Computed values

- Hf adatom on Re(0001): r2SCAN+rVV10 distance to the nearest Re atom (at its lowest site) 2.58 Å, height above the clean surface's outermost atom (at its lowest site) 2.01 Å, Bader charge (at its lowest site) 1.00 e, magnitude of its Hirshfeld spin moment (at its lowest site) 0.00 μB, energy in the hcp hollow less that in the fcc hollow 0.222 eV